Calculated properties

[r2SCAN+rVV10] Ge(100)-(2×1):H,OH (one of each per dimer, OH at the same end of every dimer in a row), band of the bend of OH bonded to Ge (3 modes per cell) at the reacting site before the step O-H* + MoO2Cl2 → O-MoO2Cl* + HCl, in-plane cell area of 1.3 nm² (remark: not checked against measurements): IR intensity per cell with the field normal to the surface = 100 km/mol
[RPBE//r2SCAN+rVV10] Si(100)-(2×1), with one H on each dimer atom, etch step (*Si)2(*SiH)SiF + HF(g) + H2O(g) → (*Si)(*SiH)SiF2 + *SiH + H2O(g) (HF breaking the Si-Si back bond, with H2O as the proton's relay; doped with P; P in place of a subsurface Si, two bonds from the site), 1.18 nm² cell (remark: not checked against measurements; a state is metallic, and so sensitive to the k-mesh): combined adsorption energy E_ads of both molecules in the pre-reaction complex (negative if favourable) = -0.27 eV, ΔE_rxn (separated reactants → separated products, best site found) = -0.36 eV
[optB88-vdW//rev-vdW-DF2] Ir(C2H4)2(acetylacetonate) adsorbed on the Ir(211) surface pre-covered by 6.6 CH3 species per nm², 1.82 nm² cell, acac: acetylacetonate (remark: the same calculation in rev-vdW-DF2 missed its lab check on clean surfaces): adsorption energy ΔE_ads (exothermic negative) = -1.02 eV
[ωB97M-V/SMD//B3LYP-D4] the first intermediate in the aqueous oxidation of the Ge-Ge bond of Ge(OH)F2-GeH3 (a cluster model of germanium) by peracetic acid, 3 further explicit waters, etchant at 1 mol/L, multistep oxidation; at this point: with the bond broken and nothing in its place: IAO charge on the central Ge atom = 0.94 e, leaving Ge atom charge (IAO) = 0.83 e
[rev-vdW-DF2] Hf(HBr)(NH2)Br3* fragmentation step giving Hf(NH2)Br3* + HBr* on a HfN(100) slab with an Hf/N mixed termination (remark: freeing the products takes more than this barrier; a reactant or product has no intact minimum): d_TS(Hf-Br), breaking bond = 4.37 Å, magnitude of the imaginary vibrational wavenumber at the saddle point, slab kept rigid = 11 cm^-1, net charge on the adsorbate at the saddle point (Bader partitioning) = -0.83 e, zero-point energy correction to the forward activation energy = 0.00 eV
[PBEsol on r2SCAN geometries] metal-insulator-metal stack (monoclinic HfO2(001), Ti3AlC(001) electrodes), Ti vacancy (4.1 Å into the electrode from the electrode's outer plane; nearest its centre are C at 2.0 Å, C at 2.1 Å and Al at 2.8 Å) in a stack (remark: atoms' shifts narrowly missed their lab check; one small model of the interface; the stack's own moments are left out): defect-induced initial-state Ti 2p binding-energy shift for one atom 2.9 Å from the defect center (higher-valued of 2 site types at that distance) = 0.05 eV, change in initial-state Al 2p binding energy caused by the defect at one atom 3.0 Å from its centre = -0.20 eV, change in initial-state Al 2p binding energy caused by the defect at one atom 3.1 Å from its centre = -0.23 eV, change in initial-state Ti 2p binding energy caused by the defect at one atom 3.9 Å from its centre = -0.13 eV, change in Ti 2p binding energy on introducing the defect (initial-state model, 2-atom average at 4.1 Å from the defect centre) = -0.14 eV
[binary-encounter-Bethe (BEB) theory on G0W0 levels//ωB97X-D3(BJ)] gaseous GaMe2(NH2), name: amidodimethylgallium (remark: not checked against measurements): electron energy at the ionization cross section maximum = 74 eV
[r²SCAN] B at the Σ13 (320)[001] symmetric tilt grain boundary in fcc Cu, interstitial, 1.45 solute atoms per nm²: closest B-Cu approach = 2.08 Å, Q_Bader of solute B = -0.36 e, solute-induced expansion normal to the boundary (relative to the clean boundary) = 0.06 Å
[DD-r2SCAN] MgO (space group Fm-3m), Sc on Mg's site next to interstitial H, in its lowest form at each charge (remark: the pair may not be bound; not checked against measurements): relaxation volume for q = +2, E_F at the VBM = 10.8 Å^3, relaxation volume for q = +2, E_F at the CBM = 31.5 Å^3, strain derivative of the defect formation energy, dE_f/dε, for biaxial tension in the (001) plane, q = +2, E_F at the VBM = -170 meV/%, dE_f/dε for uniaxial stress ∥ [110] (ε > 0 in tension, q = +2, E_F = E_VBM, min. over orientations) = -99 meV/%, strain coefficient of the formation energy (tension positive) for uniaxial loading along [110] with free lateral relaxation, most positive over orientations, charge +2, Fermi level at E_V = -60 meV/%
[r²SCAN] amorphous multicomponent oxide with In, Ga and Zn cations in a mole ratio of 3:2:1, Ga atom (bonded to 4 O at 1.85 to 1.88 Å), defect-free quenched configuration #6 (remark: such values missed their lab check; a learned potential made the glass): ⁷¹Ga quadrupole coupling constant (C_Q) = 11.0 MHz, η_Q = 0.85
[PBEsol on HSE06 geometries] α-Al2O3 (space group R-3c, no. 167), H_i–Zn_Al, charge +1, spin 1/2, about C1 symmetry, nucleus: Al with 6 O at 1.83 to 2.11 Å, 1.98 Å from the atom with the most spin: e²qQ/h of ²⁷Al = 5.84 MHz, ∫(ρ↑ − ρ↓) dV over the atom's Voronoi cell = -0.004 electrons
[HISS] monoclinic ZrO2 (space group P2_1/c, no. 14), point defect C_i, μ_tot(q = -1) = 1 μB, μ_tot(q = -2) = 0 μB, q = -1 in a metastable atomic configuration (remark: one charge is never the lowest (negative U)): mass-weighted structural difference ΔQ = (Σ m_i ΔR_i²)^½ between charge states -1 and -2 = 2.30 amu^½ Å, ΔR_max between charge states -1 and -2 = 0.27 Å